First-principles data

crystal	case	method	remark	result
amorphous In-Ga-Zn-O (In:Ga:Zn = 1:1:2)	O atom (bonded to 1 In and 2 Zn; 3.43 Å from the defect) at an O vacancy (charge +2; the missing O was bonded to 2 Ga and 1 Zn; nearest metals Ga at 2.1 Å, Zn at 2.4 Å, Zn at 3.1 Å, Ga at 3.2 Å and Zn at 3.5 Å)	r2SCAN	such values missed their lab check; a learned potential made the glass	C_Q (e²qQ/h) of ¹⁷O 4.13 MHz; EFG tensor asymmetry 0.69
amorphous In-Ga-Zn-O (In:Ga:Zn = 3:1:2)	O atom (bonded to 4 In at 2.08 to 2.63 Å), defect-free, quenched sample 6	HSE06 on r2SCAN geometries	such values missed their lab check; a learned potential made the glass	C_Q (e²qQ/h) of ¹⁷O -2.76 MHz
amorphous In-Ga-Zn-O (In:Ga:Zn = 5:1:3)	O atom (bonded to 2 In, 1 Ga and 1 Zn at 1.86 to 2.26 Å), defect-free, quenched sample 1	r2SCAN	such values missed their lab check; a learned potential made the glass	C_Q (e²qQ/h) of ¹⁷O 2.77 MHz; EFG tensor asymmetry 0.28
amorphous indium gallium oxide with an atomic In:Ga ratio of 2:1	O atom (bonded to 2 In and 1 Ga; 2.91 Å from the defect) at an O vacancy holding two H (charge +2; as one H on metal and a hydroxyl; the missing O was bonded to 3 In and 1 Ga; nearest metals In at 2.1 Å, Ga at 2.1 Å, In at 2.4 Å, In at 2.6 Å and In at 3.3 Å)	r2SCAN	such values missed their lab check; a learned potential made the glass	C_Q (e²qQ/h) of ¹⁷O 5.47 MHz; EFG tensor asymmetry 0.51